Calculated properties

Q: What does r²SCAN+rVV10 give for barium indium protactinium bromide (BaIn2PaBr8) in P2/m?
A: The protactinium site moment is 0.97 μB.

Q: What does r²SCAN give for barium protactinium fluoride (BaPa2F11) in Ibam?
A: The protactinium site moment is 0.40 μB.

Task: estimate the r²SCAN result for sodium nickel titanium sulfide (Na2Ni2TiS4) in C2/m.
Answer: nickel site moment 0.77 μB and titanium site moment -0.26 μB

Task: estimate the r²SCAN result for intermetallic Ni5Pd2Pt2 in C2/m.
Answer: palladium site moment 0.29 μB and platinum site moment 0.35 μB

Q: What does r²SCAN+rVV10 give for C13H13CuKN2O3S in P-1?
A: The copper site moment is 0.63 μB.

Q: What does r²SCAN+U give for strontium magnesium cobalt oxide (SrMg30CoO32) in P4/mmm?
A: The cobalt site moment is 2.53 μB.

Task: estimate the r²SCAN+U result for cesium uranium iodide (Cs3UI6) in P42/m.
Answer: uranium site moment 2.86 μB

Q: What does r²SCAN+U give for K2Co(SO4)2·6H2O in P21/c?
A: The cobalt site moment is 2.63 μB.

Q: What does r²SCAN give for NaCm2F8 in C2/m?
A: The site-projected magnetic moment of curium is 6.05 μB.

Task: estimate the r²SCAN result for Ni8RhS8 in Fm-3m.
Answer: nickel site moment 0.35 μB and rhodium site moment 0.15 μB

Q: What does r²SCAN give for intermetallic FePd5Cu4 in P4/mmm?
A: The iron site moment is 3.46 μB.

Task: estimate the r²SCAN result for intermetallic HfCo4Au in F-43m.
Answer: hafnium site moment -0.34 μB and cobalt site moment 1.82 μB

Task: estimate the r²SCAN result for intermetallic SrMn2Al9 in P6/mmm.
Answer: strontium site moment -0.04 μB and manganese site moment 1.90 μB

Task: estimate the r²SCAN+rVV10 result for thallium uranium plutonium sulfide (Tl4UPu3S8) in R-3m.
Answer: uranium site moment 2.39 μB and plutonium site moment 4.78 μB

Q: What does r²SCAN give for intermetallic NiIrPt2 in Cmmm?
A: The nickel site moment is 1.09 μB, the iridium site moment is 0.21 μB and the platinum site moment is 0.16 μB.

Q: What does r²SCAN give for rubidium potassium mercury fluoride (Rb3KHg2F9) in P-3m1?
A: The mercury site moment is 0.17 μB.

Task: estimate the r²SCAN result for Sc4ZrCo in P4/mmm.
Answer: cobalt site moment 1.40 μB

Q: What does r²SCAN+U give for barium nickel fluoride (BaNi2F8) in C2?
A: The nickel site moment is 0.97 μB.

Task: estimate the r²SCAN+rVV10 result for cesium plutonium chloride (CsPuCl5) in C2/c.
Answer: plutonium site moment 3.82 μB

Q: What does r²SCAN give for intermetallic Ni5Ir4 in I4/mmm?
A: The iridium site moment is 0.31 μB.

Task: estimate the r²SCAN+U result for sodium thallium neptunium chloride (NaTlNpCl6) in P-31c.
Answer: neptunium site moment 2.88 μB

Q: What does r²SCAN give for Ni3CrSe2S2 in Cmm2?
A: The chromium site moment is -0.49 μB, the selenium site moment is 0.09 μB and the sulfur site moment is 0.08 μB.

Q: What does r²SCAN+U give for cerium yttrium aluminum oxide (CeYAl2O6) in Imm2?
A: The cerium site moment is 0.93 μB.

Task: estimate the r²SCAN+U result for rubidium potassium cerium chloride (Rb2KCeCl6) in P21/c.
Answer: cerium site moment 0.99 μB

Q: What does r²SCAN+rVV10 give for strontium calcium antimonide (Sr3CaSb2) in Ibam?
A: The calcium site moment is 0.26 μB and the antimony site moment is 0.03 μB.

Task: estimate the r²SCAN result for intermetallic Hf3Co2Ir in Cmmm.
Answer: cobalt site moment 1.58 μB and iridium site moment 0.21 μB

Q: What does r²SCAN give for americium molybdenum oxide (AmMoO5) in P21/c?
A: The americium site moment is 4.58 μB.

Q: What does r²SCAN give for cobalt nickel copper nitride (CoNi2CuN) in P4/mmm?
A: The cobalt site moment is 1.61 μB, the nickel site moment is 0.28 μB and the nitrogen site moment is 0.09 μB.

Task: estimate the r²SCAN+U+rVV10 result for indium titanium vanadium bromide (InTiVBr6) in C2.
Answer: titanium site moment 0.93 μB and vanadium site moment 2.57 μB

Q: What does r²SCAN give for lithium chromium uranium sulfide (Li3CrU3S8) in R-3m?
A: The chromium site moment is 2.96 μB and the uranium site moment is 2.30 μB.

Task: estimate the r²SCAN result for intermetallic VFeCo2 in P4/mmm.
Answer: vanadium site moment -1.50 μB, iron site moment 2.47 μB and cobalt site moment 1.20 μB

Task: estimate the r²SCAN result for cobalt germanide (Co3Ge) in P63/mmc.
Answer: cobalt site moment 1.56 μB and germanium site moment -0.06 μB